Simulation summary

- KTaO₃ (space group Pm3̄m), -2.4% uniaxial strain along [001]: LDA mean electronic relative permittivity 5.473, long-wavelength refractive index (mean over directions) 2.339, birefringence (extraordinary less ordinary index) -0.017; vs measured: unstrained KTaO3 (Pm-3m): electronic permittivity 4.592; unstrained KTaO3 (cubic perovskite, Pm-3m): refractive index 2.24 (at 633 nm, 298 K)
- Mg₂LaAg (space group F4̄3m): r²SCAN volume 24 Å³/atom
- Al₄GaN₅ (space group Immm): optB88-vdW (remark: doubtful: it includes the strain energy of another functional's geometry) energy of formation -1.2 eV/atom
- Rh₃Si (space group P4/mmm): HSE06 net moment 0.6 μB/atom
- ZrTiO₄ (space group Pmc2₁): r²SCAN density 3.030 g/cm³, mean distance to the nearest neighbour 1.897 Å, lattice constant a 3.865 Å, lattice constant b 9.391 Å, lattice constant c 6.133 Å; vs measured: ZrTiO4 (orthorhombic, Pbcn): density 5.15 g/cm³ (theoretical density from unit cell)
- Sr₂Pt₂In (space group Immm): SCAN (remark: doubtful: it includes the strain energy of another functional's geometry) energy of formation -1.0 eV/atom
- Ga2BN2P (space group Imm2), +1% uniaxial strain along [001]: PBEsol (remark: without LO-TO splitting) top optical phonon 817 cm-1
- Co₂Sn₂Ge (space group P3̄m1), on the lattice of Co2Al2Ge: HSE06 lowest optical phonon at the zone centre (negative if imaginary) 157.3 cm⁻¹